[r²SCAN] Ir [Fm-3m], La on Ir's site (remark: not checked against measurements; may not be converged with the cell's size): La defect formation energy (reference: elemental bulk La) = 1.91 eV